Simulation summary

At the r2SCAN+rVV10 level, a surface Ta atom (bonded to 10 Ta, and to 3 C and N of the adsorbate; 0.1 Å above the adsorbate-free surface's top heavy atom) beside intact adsorbed pyridine on bare Ta(110) (coverage 0.81 per nm²) shows a shortest Ta–Ta bond length of 2.80 Å, a largest bond length d(Ta–Ta) of 3.47 Å, a d_min(Ta_surf–C_ads) of 2.27 Å, a longest Ta–C bond length to the adsorbate of 2.42 Å and a r(Ta_surf–N_ads) of 2.29 Å.